First-principles data

Calculations on the As_Se defect in BaAl2S2Se2 (space group Cccm) (25% As) with r²SCANh yield a calculated maximum gap around the Fermi energy of 2.232 eV, a calculated HOMO-LUMO energy gap ΔE_HL of 1.084 eV, a net spin magnetic moment per cell of 1 μ_B and a max. atomic spin moment m_s of 0.423 μ_B. Calculations on the neutral V_S defect (site 2 of 3) in ordered W0.25Mo0.75S1.5Se0.5 (space group Imm2) (24-atom cell) with HSE yield a calculated maximum gap around the Fermi energy of 0.858 eV and a calculated HOMO-LUMO energy gap ΔE_HL of 0.858 eV. Calculations on the Sb_Hg defect (site 3 of 3) in BeHg3S4 (space group P1) (1 in 12) with HSE yield a calculated maximum gap around the Fermi energy of 1.148 eV and a calculated HOMO-LUMO energy gap ΔE_HL of 0.000 eV. Calculations on Te substituting for Ta in Ta2O5 (space group Cmmm) (25% Te) with vdW-DF2 (remark: doubtful) yield a calculated maximum gap around the Fermi energy of 0.850 eV. As measured, Ta2O5 (phase not stated) has a band gap of 4.0 eV (n-type). Calculations on the Ga_B defect (site 2 of 2) in LiZnBO3 (space group P-1) (1 in 8) with r²SCAN+D3(BJ)-ATM (remark: doubtful: the cell isn't fully relaxed) yield a calculated maximum gap around the Fermi energy of 3.804 eV and a calculated HOMO-LUMO energy gap ΔE_HL of 3.804 eV. With HISS, we obtain for P substituting for S in Mg2CuGaS4 (space group I-42m) (1 in 16) a calculated maximum gap around the Fermi energy of 1.695 eV, a calculated HOMO-LUMO energy gap ΔE_HL of 1.286 eV, a net spin magnetic moment per cell of 1 μ_B and a max. atomic spin moment m_s of 0.286 μ_B. Calculations on the neutral P_Al defect in ordered AlSb0.75P0.25 (space group P-43m) (32-atom cell) with TM yield a calculated maximum gap around the Fermi energy of 0.445 eV and a calculated HOMO-LUMO energy gap ΔE_HL of 0.445 eV. Calculations on the Hf_Ta defect in Mn2Ta2O7 (space group C2/m) (1 in 6) with r²SCAN50 (remark: not the ground state) yield a calculated maximum gap around the Fermi energy of 3.664 eV, a calculated HOMO-LUMO energy gap ΔE_HL of 2.318 eV, a net spin magnetic moment per cell of 29 μ_B and a max. atomic spin moment m_s of 4.481 μ_B.